First-principles data

r2SCAN+rVV10 gives AuAsTe<sub>4</sub> (C2/m) a V<sub>zz</sub>(Au) of 2.17 ×10²¹ V/m², an Au-site field-gradient asymmetry parameter of 0.25, a size of the Au NMR quadrupolar coupling C<sub>Q</sub> of 28.8 MHz and a maximum gold nuclear quadrupole resonance (NQR) frequency of 14.5 MHz. r²SCAN predicts that lanthanum iridium selenide (LaIrSe<sub>3</sub>) (Pnma) has a V<sub>zz</sub>(Ir) of 8.99 ×10²¹ V/m² and an Ir-site field-gradient asymmetry parameter of 0.62. r2SCAN+rVV10 gives SrPdPtBi2 (P21/m) a V<sub>zz</sub>(Pt) of 12.2 ×10²¹ V/m² and a Pt-site field-gradient asymmetry parameter of 0.88. r²SCAN predicts that intermetallic Hf<sub>3</sub>Pd<sub>2</sub>PtGa<sub>3</sub> (P-6) has a V<sub>zz</sub>(Pt) of 3.46 ×10²¹ V/m² and a Pt-site field-gradient asymmetry parameter of 0.00. r²SCAN gives SrLaPdPt (Amm2) a V<sub>zz</sub>(Pt) of 18.2 ×10²¹ V/m² and a Pt-site field-gradient asymmetry parameter of 0.81. r2SCAN+U predicts that FeTiIrO6 (P-31c) has a V<sub>zz</sub>(Ir) of 8.60 ×10²¹ V/m², an Ir-site field-gradient asymmetry parameter of 0.00, a size of the Ir NMR quadrupolar coupling C<sub>Q</sub> of 170 MHz and a maximum iridium nuclear quadrupole resonance (NQR) frequency of 84.8 MHz. r²SCAN predicts that intermetallic Ba<sub>6</sub>RhPd<sub>2</sub>Ag (R3) has a V<sub>zz</sub>(Rh) of -6.40 ×10²¹ V/m², a Rh-site field-gradient asymmetry parameter of 0.00, a V<sub>zz</sub>(Ag) of -9.02 ×10²¹ V/m² and an Ag-site field-gradient asymmetry parameter of 0.00. r²SCAN gives neptunium technetium iridium phosphide (Np<sub>2</sub>TcIr<sub>3</sub>P<sub>4</sub>) (P-4m2) a V<sub>zz</sub>(Tc) of -0.74 ×10²¹ V/m², a Tc-site field-gradient asymmetry parameter of 0.50, a size of the Tc NMR quadrupolar coupling C<sub>Q</sub> of 2.30 MHz and a maximum technetium nuclear quadrupole resonance (NQR) frequency of 0.375 MHz. r²SCAN predicts that URuSi (Pnma) has a V<sub>zz</sub>(Ru) of 3.20 ×10²¹ V/m², a Ru-site field-gradient asymmetry parameter of 0.50, a size of the Ru NMR quadrupolar coupling C<sub>Q</sub> of 35.6 MHz, a maximum ruthenium nuclear quadrupole resonance (NQR) frequency of 10.2 MHz, a V<sub>zz</sub>(Si) of 1.67 ×10²¹ V/m² and a Si-site field-gradient asymmetry parameter of 0.88. r²SCAN gives intermetallic NiPtAu<sub>2</sub> (R3m) a V<sub>zz</sub>(Pt) of 9.08 ×10²¹ V/m² and a Pt-site field-gradient asymmetry parameter of 0.00. r²SCAN gives ScZr<sub>2</sub>NiIr<sub>2</sub>Al<sub>3</sub> (Amm2) a V<sub>zz</sub>(Ir) of 39.8 ×10²¹ V/m², an Ir-site field-gradient asymmetry parameter of 0.05, a size of the Ir NMR quadrupolar coupling C<sub>Q</sub> of 785 MHz and a maximum iridium nuclear quadrupole resonance (NQR) frequency of 393 MHz. r²SCAN gives intermetallic Ti<sub>6</sub>RhIr (Cmmm) a V<sub>zz</sub>(Ir) of 26.0 ×10²¹ V/m², an Ir-site field-gradient asymmetry parameter of 0.02, a size of the Ir NMR quadrupolar coupling C<sub>Q</sub> of 513 MHz and a maximum iridium nuclear quadrupole resonance (NQR) frequency of 256 MHz. r²SCAN predicts that intermetallic BaCa<sub>2</sub>Pt<sub>2</sub> (I4/mmm) has a V<sub>zz</sub>(Pt) of -17.5 ×10²¹ V/m² and a Pt-site field-gradient asymmetry parameter of 0.00. r²SCAN gives LaPdPt2Al2 (P-3m1) a V<sub>zz</sub>(Pt) of 12.5 ×10²¹ V/m² and a Pt-site field-gradient asymmetry parameter of 0.00. r²SCAN gives intermetallic GdNi<sub>2</sub>Hg (Pmma) a V<sub>zz</sub>(Hg) of -16.6 ×10²¹ V/m² and a Hg-site field-gradient asymmetry parameter of 0.91. r²SCAN gives mercury cadmium oxide (HgCdO<sub>2</sub>) (C2/m) a V<sub>zz</sub>(Hg) of -76.3 ×10²¹ V/m², a Hg-site field-gradient asymmetry parameter of 0.02, a size of the Hg NMR quadrupolar coupling C<sub>Q</sub> of 714 MHz and a maximum mercury nuclear quadrupole resonance (NQR) frequency of 357 MHz. r²SCAN gives calcium palladium gold boride (Ca<sub>3</sub>Pd<sub>9</sub>AuB<sub>2</sub>) (P-3m1) a V<sub>zz</sub>(Au) of -30.0 ×10²¹ V/m², an Au-site field-gradient asymmetry parameter of 0.00, a size of the Au NMR quadrupolar coupling C<sub>Q</sub> of 396 MHz and a maximum gold nuclear quadrupole resonance (NQR) frequency of 198 MHz. r²SCAN gives intermetallic MoNiPt<sub>2</sub> (I4/mmm) a V<sub>zz</sub>(Pt) of -0.53 ×10²¹ V/m² and a Pt-site field-gradient asymmetry parameter of 0.00. r²SCAN predicts that lanthanum gold nitride (La<sub>4</sub>Au<sub>2</sub>N) (I4/mmm) has a V<sub>zz</sub>(Au) of 38.8 ×10²¹ V/m², an Au-site field-gradient asymmetry parameter of 0.00, a size of the Au NMR quadrupolar coupling C<sub>Q</sub> of 514 MHz and a maximum gold nuclear quadrupole resonance (NQR) frequency of 257 MHz. r²SCAN predicts that MgPd4PtSb (P4/mmm) has a V<sub>zz</sub>(Pt) of -13.0 ×10²¹ V/m² and a Pt-site field-gradient asymmetry parameter of 0.00. r²SCAN predicts that intermetallic CaAu<sub>2</sub>ZnGa (I-4m2) has a V<sub>zz</sub>(Au) of -16.6 ×10²¹ V/m² and an Au-site field-gradient asymmetry parameter of 0.46. r²SCAN gives CaAuAl6 (P4/mmm) a V<sub>zz</sub>(Au) of -0.26 ×10²¹ V/m² and an Au-site field-gradient asymmetry parameter of 0.00. r²SCAN gives titanium gold carbide (Ti<sub>4</sub>AuC<sub>3</sub>) (P6<sub>3</sub>/mmc) a V<sub>zz</sub>(Au) of -35.7 ×10²¹ V/m², an Au-site field-gradient asymmetry parameter of 0.00, a size of the Au NMR quadrupolar coupling C<sub>Q</sub> of 472 MHz and a maximum gold nuclear quadrupole resonance (NQR) frequency of 236 MHz. r²SCAN predicts that intermetallic Nb<sub>5</sub>VIr<sub>2</sub> (P-4m2) has a V<sub>zz</sub>(Ir) of -2.25 ×10²¹ V/m² and an Ir-site field-gradient asymmetry parameter of 0.98.